Calculated properties

Task: estimate the GGA-PBE result for hexagonal Ca$_{6}$LuPt$_{3}$ (P6$_{3}$mc, #186).
Answer: net spin moment 0.00 μB per atom

Q: What does HSE give for tetragonal RbAuI$_{2}$ (P4/mbm, #127)?
A: The net spin moment is 0.00 μB per atom.

Q: What does r2SCAN+U give for tetragonal Cs$_{2}$ZnFeO$_{4}$ (I-4, #82)?
A: The net spin moment is 0.50 μB per atom.

Task: estimate the r2SCAN+U result for monoclinic MnZrV$_{2}$O$_{8}$ (P2, #3).
Answer: net spin moment 0.42 μB per atom

Q: What does r²SCAN give for La2MnAs2Te (Pmmn)?
A: The net spin moment is 0.00 μB per atom.

Q: What does r²SCAN give for Th3FeSb5 (P63/mcm)?
A: The net spin moment is 0.00 μB per atom.

Task: estimate the GGA-PBE result for cubic LiSc$_{2}$Ir (Fm-3m, #225).
Answer: net spin moment 0.00 μB per atom

Q: What does r²SCAN give for rhombohedral Ti$_{3}$Ni$_{7}$B$_{2}$ (R-3m, #166)?
A: The net spin moment is 0.31 μB per atom.

Q: What does r²SCAN give for triclinic Na$_{5}$Fe$_{4}$O$_{8}$ (P1, #1)?
A: The net spin moment is 0.06 μB per atom.

Task: estimate the GGA-PBE result for monoclinic Ba$_{2}$SiSe$_{4}$ (P2$_{1}$/m, #11).
Answer: net spin moment 0.00 μB per atom

Q: What does GGA-PBE give for hexagonal LiIr (P-6m2, #187)?
A: The net spin moment is 0.00 μB per atom.

Task: estimate the r2SCAN+rVV10 result for Ba3SrB8O16 (Pnc2).
Answer: net spin moment 0.00 μB per atom